Calculations on neutral boron on the phosphorus site in AlBNP (P-6m2, no. 187) (biaxially strained by +1.5% in the (0001) plane (ordered-cell indices), supercell of 48 atoms, chemical potentials of the pure elements) with PBE+D3(BJ) yield an E_f of 2.34 eV.
With PBE, we obtain for the (110) surface plane of chalcopyrite beryllium silicon nitride (I-42d, no. 122) (10.1 Å thin film) an IP of 6.11 eV.
Calculations on MoW2Si4Ge2 (C2, no. 5) with r2SCAN (remark: doubtful: it includes the strain energy of another functional's geometry) yield a formation energy of -0.13 eV per atom.
Calculations on WMoSe4 (C2/m) with PBE+D3(BJ) yield a unit-cell parameter a of 26.10 Å, a length of lattice vector b of 3.277 Å, a unit cell dimension c of 5.677 Å, a ρ_calc of 8.348 g/cm3, an average nearest-neighbor distance of 2.529 Å and a lattice angle β of the conventional cell of 102.6 deg.
With PBEsol, we obtain for V2TaNbO8 (Pm, no. 6) a net magnetic moment μ of 0.33 μB per atom.
Calculations on a neutral N interstitial in RuO2 (P42/mnm) (24-atom cell) with PBE yield a mean density of states in a window of roughly ±0.4 eV centred on EF of 0.539 states/eV per atom.
Calculations on the (11-20) surface plane of ZnK4CSe (R3m, no. 160) (8.3 Å thin film) with PBE (remark: doubtful) yield a mean density of states in a window of roughly ±0.2 eV centred on EF of 0.312 states/eV per atom.
With PBE, we obtain for ZnMg3O4 (Pm-3m, no. 221) a frequency of the highest optical mode at Γ in the computed cell of 499.3 cm⁻¹ and an enthalpy of mixing ΔH_mix from the Fm-3m end members ZnO and MgO of -8.702 meV atom⁻¹.